At the r2SCAN + Boltzmann transport with a constant mean free path level, cubic Laves phase Ir2La (r²SCAN geometry) (remark: not checked against measurements) shows a [ρ(B) − ρ(0)]/ρ(0) (orbital, B ⊥ J, mean of three axes, Bλ = 100 T nm) of 2.8 %, a [ρ(B) − ρ(0)]/ρ(0) (orbital, B ⊥ J, mean of three axes, Bλ = 1000 T nm) of 59 %, a longitudinal orbital MR ratio [ρ(B) − ρ(0)]/ρ(0) at Bℓ = 100 T nm, three-axis mean of 0.78 % and a longitudinal orbital MR ratio [ρ(B) − ρ(0)]/ρ(0) at Bℓ = 1000 T nm, three-axis mean of 10 %.
According to r2SCAN + Boltzmann transport with a constant mean free path, In2Au2Sr in Pnma, No. 62 (DFT-r2SCAN optimised structure, b0 < a0 < c0) (remark: not checked against measurements) has a [ρ(B) − ρ(0)]/ρ(0) (orbital, B ⊥ J, mean of three axes, Bλ = 100 T nm) of 5.7 %, a [ρ(B) − ρ(0)]/ρ(0) (orbital, B ⊥ J, mean of three axes, Bλ = 1000 T nm) of 110 %, a longitudinal orbital MR ratio [ρ(B) − ρ(0)]/ρ(0) at Bℓ = 100 T nm, three-axis mean of 2.8 % and a longitudinal orbital MR ratio [ρ(B) − ρ(0)]/ρ(0) at Bℓ = 1000 T nm, three-axis mean of 35 %.
At the HSE06 + Boltzmann transport with a constant mean free path level, La6Ge3I5 in C2/m (r2SCAN structure, axes b < c < a) (remark: not checked against measurements; without dispersion, so weakly bound layers or chains may lie too far apart) shows a [ρ(B) − ρ(0)]/ρ(0) (orbital, B ⊥ J, mean of three axes, Bλ = 100 T nm) of 3.0 %, a [ρ(B) − ρ(0)]/ρ(0) (orbital, B ⊥ J, mean of three axes, Bλ = 1000 T nm) of 79 %, a longitudinal orbital MR ratio [ρ(B) − ρ(0)]/ρ(0) at Bℓ = 100 T nm, three-axis mean of 1.1 % and a longitudinal orbital MR ratio [ρ(B) − ρ(0)]/ρ(0) at Bℓ = 1000 T nm, three-axis mean of 13 %.
According to HSE06 + Boltzmann transport with a constant mean free path, Pd4Y3 in R-3, No. 148 (r²SCAN geometry) (remark: not checked against measurements) has a [ρ(B) − ρ(0)]/ρ(0) (orbital, B ⊥ J, mean of three axes, Bλ = 100 T nm) of 2.9 %, a [ρ(B) − ρ(0)]/ρ(0) (orbital, B ⊥ J, mean of three axes, Bλ = 1000 T nm) of 58 %, a longitudinal orbital MR ratio [ρ(B) − ρ(0)]/ρ(0) at Bℓ = 100 T nm, three-axis mean of 1.5 % and a longitudinal orbital MR ratio [ρ(B) − ρ(0)]/ρ(0) at Bℓ = 1000 T nm, three-axis mean of 27 %.
At the r2SCAN + Boltzmann transport with a constant mean free path level, Ga3Ni2 in P-3m1, No. 164 (r²SCAN geometry) (remark: not checked against measurements) shows a [ρ(B) − ρ(0)]/ρ(0) (orbital, B ⊥ J, mean of three axes, Bλ = 100 T nm) of 0.78 %, a [ρ(B) − ρ(0)]/ρ(0) (orbital, B ⊥ J, mean of three axes, Bλ = 1000 T nm) of 24 %, a longitudinal orbital MR ratio [ρ(B) − ρ(0)]/ρ(0) at Bℓ = 100 T nm, three-axis mean of 0.36 % and a longitudinal orbital MR ratio [ρ(B) − ρ(0)]/ρ(0) at Bℓ = 1000 T nm, three-axis mean of 7.4 %.
According to PBEsol + Boltzmann transport with a constant mean free path, BaPd2Sb2 in I4/mmm (r2SCAN structure) (remark: not checked against measurements; without dispersion, so weakly bound layers or chains may lie too far apart) has a [ρ(B) − ρ(0)]/ρ(0) (orbital, B ⊥ J, mean of three axes, Bλ = 100 T nm) of 0.81 %, a [ρ(B) − ρ(0)]/ρ(0) (orbital, B ⊥ J, mean of three axes, Bλ = 1000 T nm) of 24 %, a longitudinal orbital MR ratio [ρ(B) − ρ(0)]/ρ(0) at Bℓ = 100 T nm, three-axis mean of 0.19 % and a longitudinal orbital MR ratio [ρ(B) − ρ(0)]/ρ(0) at Bℓ = 1000 T nm, three-axis mean of 7.3 %.
At the r2SCAN + SOC + Boltzmann transport with a constant mean free path level, Cu4NaSb2 in R-3m, No. 166 (r²SCAN geometry) (remark: not checked against measurements) shows a [ρ(B) − ρ(0)]/ρ(0) (orbital, B ⊥ J, mean of three axes, Bλ = 100 T nm) of 1.6 %, a [ρ(B) − ρ(0)]/ρ(0) (orbital, B ⊥ J, mean of three axes, Bλ = 1000 T nm) of 50 %, a longitudinal orbital MR ratio [ρ(B) − ρ(0)]/ρ(0) at Bℓ = 100 T nm, three-axis mean of 1.2 % and a longitudinal orbital MR ratio [ρ(B) − ρ(0)]/ρ(0) at Bℓ = 1000 T nm, three-axis mean of 21 %.
At the r2SCAN + SOC + Boltzmann transport with a constant mean free path level, AuHf2 in I4/mmm, No. 139 (r²SCAN geometry) (remark: not checked against measurements) shows a [ρ(B) − ρ(0)]/ρ(0) (orbital, B ⊥ J, mean of three axes, Bλ = 100 T nm) of 0.68 %, a [ρ(B) − ρ(0)]/ρ(0) (orbital, B ⊥ J, mean of three axes, Bλ = 1000 T nm) of 24 %, a longitudinal orbital MR ratio [ρ(B) − ρ(0)]/ρ(0) at Bℓ = 100 T nm, three-axis mean of 0.51 % and a longitudinal orbital MR ratio [ρ(B) − ρ(0)]/ρ(0) at Bℓ = 1000 T nm, three-axis mean of 14 %.